Task: estimate the PBEsol on r²SCAN+rVV10 geometries result for anatase TiO2 co-doped with 1 Be and 2 Ta on Ti sites per 8 formula units (minimum-energy configuration among those examined, symmetry P1, at zero applied stress, ideal anatase axes ordered a ≤ b) (remark: this method missed its lab check).
Answer: high-frequency dielectric constant along a 5.92, electronic dielectric constant ε∞ along b 6.06 and electronic (ion-clamped) permittivity along c 5.49

Task: estimate the ωB97M-V//ωB97X-D3(BJ) result for the gas-phase ligand exchange Ni(CH2CHCH2)Cp + SiH2Cl2 → NiCpCl + SiH2ClCH2CHCH2 (remark: not checked against measurements).
Answer: ΔH of reaction at 298 K 10.2 kJ mol⁻¹, Gibbs free energy of reaction at 100 °C and 1 bar -2.0 kJ mol⁻¹, Gibbs free energy of reaction at 200 °C and 1 bar -4.3 kJ mol⁻¹, Gibbs free energy of reaction at 300 °C and 1 bar -6.4 kJ mol⁻¹ and Gibbs free energy of reaction at 400 °C and 1 bar -8.3 kJ mol⁻¹

Q: What does HSE06 + Boltzmann transport with a constant mean free path give for 4H-Ag (P63/mmc, #194) (r2SCAN-relaxed structure) (remark: the same calculation in r2SCAN missed its lab check)?
A: The ordinary low-field Hall coefficient RH for B ∥ a at 295 K (negative for electrons) is -0.784 ×10⁻¹⁰ m³/C, the low-field ordinary Hall coefficient RH at 295 K for B ∥ c is -0.493 ×10⁻¹⁰ m³/C and the ordinary Hall coefficient R0 in the weak-field limit at 295 K, averaged over directions (negative for electron-like carriers) is -0.687 ×10⁻¹⁰ m³/C.

Task: estimate the scalar-relativistic CCSD(T) result for an isolated pair of neutral Nb and Rh atoms (lowest electronic state found, head-on collision, by centre-of-mass energy) (remark: not checked against measurements; less sure, as one determinant describes the pair poorly).
Answer: distance of closest approach r0 at E = 1 eV 1.640 Å and distance of closest approach r0 at E = 3 eV 1.595 Å

Task: estimate the ωB97M-V//ωB97X-D3(BJ) result for the gas-phase ion-pair formation e⁻ + BMe2(OAc) → BMe(OAc)⁺ + CH3⁻ + e⁻ (remark: not checked against measurements).
Answer: thermochemical threshold Eth(0 K) 9.88 eV

Q: What does r²SCAN on r²SCAN+rVV10 geometries give for an Al atom (bonded to 2 C and Cl, and to F of the surface) of intact adsorbed AlMe2Cl on amorphous Al2O3 with a surface fluorine density of 7.2 nm⁻² (0.90 nm⁻² coverage) (remark: one small patch, and a learned potential made the glass; the surface is metastable, as it has a lower form; a bond of the surface opens)?
A: The ground-state Bader charge of Al is 2.33 e, the Bader charge on core-ionised Al, counting the hole's positive charge is 2.44 e and the adsorbate Bader electron gain in the core-hole state (overstates charge transfer) is 0.12.

Task: estimate the transition-state theory on HSE06-D3(BJ)//r²SCAN+rVV10 result for the reaction Si3H8(g) + H* → Si2H5* + SiH4(g) (exchange with a surface group; the molecule's Si atom gives one of its own H atoms to the leaving group, and takes the surface's) at a surface Si atom on hydrogen-terminated Si(110) surface (surface cell area 1.25 nm²) (remark: not checked against measurements).
Answer: log rate (base 10, s⁻¹ per free site) with the gas at 1 Torr as the initial state, at 400 °C -8.4, log rate (base 10, s⁻¹ per free site) with the gas at 1 Torr as the initial state, at 600 °C -6.1, log rate (base 10, s⁻¹ per free site) with the gas at 1 Torr as the initial state, at 800 °C -4.6, log rate (base 10, s⁻¹ per free site) with the gas at 1 Torr as the initial state, at 1000 °C -3.5, lg(k/s⁻¹), adsorbed state → TS, at 400 °C -0.4 and lg(k/s⁻¹), adsorbed state → TS, at 600 °C 2.5

Task: estimate the B3LYP-D4/C-PCM result for the intermediate formed during In–N scission of the InN model cluster In(OH)2(H2O)-NH2 by aqueous HF (3 further explicit waters, etchant at 1 mol/L, a path on which the metal first binds the new group; at this point: with the bond whole and a new group other than water on the metal).
Answer: In–N(leaving group) distance 2.281 Å, In–F distance to the incoming group 2.095 Å and angle between the newly formed bond and the leaving-group bond 97 °

Task: estimate the HISS result for one N atom replacing one O atom in amorphous Ga-Zn oxide (Ga:Zn atomic ratio 1:1) (3-fold O site, pre-defect distances 1.84/1.89 Å to Ga and 1.91 Å to Zn) (remark: a learned potential made the glass; not checked against measurements, and a related check on crystals missed; one site in one model).
Answer: Ec − ε(+/-) 1.77 eV and ε(+/-) − Ev 2.33 eV

Task: estimate the harmonic transition-state theory on rev-vdW-DF2 result for the reaction Al(Me-amd)Cl2* → Al(Me-amd)Cl* + Cl* on Al-terminated θ-CuAl2(001) (Me-amd: N,N'-dimethylacetamidinate) (remark: this method missed its lab check on barriers).
Answer: log10(kf/s⁻¹) at 200 °C 8.8, log10(kf/s⁻¹) at 300 °C 9.6, log10(kf/s⁻¹) at 400 °C 10.1, lg(k_rev/s⁻¹) at 300 °C, site-normalised, unit coverages 9.0 and log10 of the reaction probability per incident gas molecule at 300 °C 0.0

Q: What does r²SCAN-D4//ωB97X-D3(BJ) give for the gas-phase dissociative ionization e⁻ + AlH(NEtMe2) → AlH + NEtMe2⁺ + 2 e⁻ (remark: not checked against measurements)?
A: The thermochemical threshold Eth(0 K) is 8.14 eV.

Task: estimate the scalar-relativistic PBE0 result for the isolated neutral P–W diatomic system (lowest-lying state found, unrestricted orbitals) (remark: unlike r2SCAN's).
Answer: number of unpaired electrons (nα − nβ) at r = 1.2 Å 3 and number of unpaired electrons (nα − nβ) at r = 1.3 Å 3

Task: estimate the r²SCAN + a Boltzmann size-effect model result for half-Heusler MgNiSb (F-43m, #216) ((110) single crystal, in-plane transport perpendicular to [1-10], fully diffuse surface scattering (p = 0)) (remark: not checked against measurements; its bulk resistivity comes from a calculation that missed its lab check).
Answer: resistivity of a 5 nm wide square wire at 295 K 26.6 μΩ·cm, resistivity of a 10 nm wide square wire at 295 K 18.1 μΩ·cm and resistivity of a 20 nm wide square wire at 295 K 13.4 μΩ·cm

Q: What does LAK on r²SCAN geometries give for an O atom (bonded to 4 In; 3.85 Å from the defect) at interstitial H (charge +1; as a hydroxyl; nearest metals In at 2.9 Å, In at 2.9 Å, In at 2.9 Å, In at 3.1 Å and In at 3.1 Å) in In2O3 in the amorphous phase (remark: such values missed their lab check; a learned potential made the glass)?
A: The C_Q(¹⁷O) is 1.85 MHz.

Q: What does r²SCAN+rVV10 give for the etch reaction MgO(s) + 2 HCl(g) + NH3(g) → MgCl2(NH3)(g) + H2O(g) of crystalline MgO (Fm-3m)?
A: The overall energy of reaction per atom etched is 0.19 eV.

Q: What does r²SCAN give for a Ga atom (bonded to 4 O; 2.79 Å from the defect) at an O vacancy holding one H (charge -1; as H on metal; the missing O was bonded to 2 In and 2 Zn; nearest metals In at 1.7 Å, Zn at 1.8 Å, In at 2.1 Å, Zn at 2.3 Å and Ga at 3.4 Å) in low-density amorphous InGaZnO4 (5.24 g/cm³) (remark: not checked against measurements; a learned potential made the glass; it may ionize in a larger cell; metals trap two of the electrons, and in HSE06 such forms are almost never as stable as charge +1; without the cell's charged background, about 0.2 eV higher per unit of positive charge; with the core hole its sign may differ)?
A: The Ga 1s binding energy shift without final-state effects, relative to the Ga average in the defect-free film is -0.09 eV and the initial-state contribution to the Ga 1s binding energy shift, referenced to the same atom with no defect present is -0.15 eV.

Q: What does LAK on r²SCAN geometries give for an O atom (bonded to 1 In, 1 Ga and 2 Zn; 3.16 Å from the defect) at interstitial H (charge +1; as a hydroxyl; nearest metals In at 2.5 Å, In at 2.7 Å, In at 2.7 Å, In at 2.9 Å and Ga at 2.9 Å) in amorphous InGaZnO_x (In/Ga/Zn molar ratio 3/2/1) (remark: such values missed their lab check; a learned potential made the glass)?
A: The C_Q(¹⁷O) is -2.43 MHz.

Task: estimate the r²SCAN+rVV10 result for tetragonal (P42/nmc) ZrO2 with Si on 6.25% of the cation sites (clamped to the polar phase's (111) plane at -3% biaxial strain, in its own lowest orientation, one quasi-random Zr30Si2O64 cell) (remark: the tetragonal cell is distorted, and is tetragonal only on average).
Answer: Born effective charge Z* of Si (average) 3.91 e, Born effective charge Z* of Zr (average) 5.35 e and Born effective charge Z* of O (average) -2.63 e

Task: estimate the r²SCAN+rVV10 result for the etch step *Al + *OH + HF(g) → *Al-F + H2O(g) (HF turning OH into H2O) on AlN(0001) with 75% of the surface Al atoms terminated by OH and 25% by H2O (surface unit cell of 1.00 nm²) (remark: not checked against measurements; other bonds change too; the polar slab has an unscreened field; the surface is metastable, as it has a lower form).
Answer: activation energy from the adsorbed state 0.59 eV

Task: estimate the ωB97M-V//ωB97X-D3(BJ) result for gaseous Mo(OC6H5)Cl4.
Answer: ground-state spin multiplicity (2S+1) 2

Task: estimate the PBE0-D3(BJ)//ωB97X-D3(BJ) result for the gas-phase protolysis Cu(Me-amd) + N2H4 → Cu(NH2NH) + HMe-amd (HMe-amd: N,N'-dimethylacetamidine, Me-amd: N,N'-dimethylacetamidinate) (remark: the same calculation in ωB97M-V missed its lab check on activation energies; the saddle lies below the separated products).
Answer: 298 K activation enthalpy for the singlet channel measured from the separated-reactant asymptote -90.2 kJ mol⁻¹

Q: What does r²SCAN give for interstitial H near the interface of Si3N4 on the polar faces of Al0.25Ga0.75N (1.2 Å into the Al0.25Ga0.75N from interface 1, the metal face, (0001), of Al0.25Ga0.75N against Si3N4, bonded to 1 N at charge +1, bonded to 2 Al + 1 Ga at charge -1) (remark: one site in one model; a metastable level in HSE06; the H stays a proton, with its electrons on the stack's own atoms; its depth differs with its charge; the same calculation in HSE06 missed its lab check)?
A: The thermodynamic charge-state transition energy (0/-1) from the valence band top of Al0.25Ga0.75N is 1.80 eV.

Task: estimate the B2GP-PLYP-D3(BJ)//ωB97X-D3(BJ) result for the EI fragmentation MoF + e⁻ → F⁺ + Mo + 2e⁻ in the gas phase (remark: not checked against measurements).
Answer: thermochemical threshold Eth(0 K) 22.20 eV

Q: What does r²SCAN-D4//rev-vdW-DF2 give for solid Y2(C4H14NSi2)6 (C4H14NSi2 has SMILES C[SiH](C)[N-][SiH](C)C) (molecular crystal, SG P-1, 2 f.u./primitive cell) (remark: the same calculation in rev-vdW-DF2 missed its lab check on differences between like compounds; melting and decomposition are ignored; this method overstates metal-organics' vapor pressures, on average over tenfold)?
A: The log10(p_vap/Pa) at 25 °C is -3.0, the log10(p_vap/Pa) at 100 °C is 2.1, the log10(p_vap/Pa) at 150 °C is 4.5, the log10(p_vap/Pa) at 200 °C is 6.4 and the T_sub(P_vap = 1 Torr) is 373 K.